A surface Zn atom (bonded to O and 2 F, and to Cl of the adsorbate; 0.2 Å below the adsorbate-free surface's top heavy atom) beside intact adsorbed SiMe3Cl on fluorinated wurtzite-phase ZnO(101̄0) carrying 11.9 F/nm² (coverage 0.75 per nm²) was studied in r²SCAN+rVV10 (remark: the surface is metastable, as it has a lower form; at best metastable, as a reacted form is lower; a bond of the surface opens), where its bond length Zn-O equals 1.88 Å, its shortest bond length Zn-F equals 1.91 Å, its longest bond length Zn-F equals 1.94 Å and its bond length Zn-Cl (to the adsorbate) equals 2.38 Å.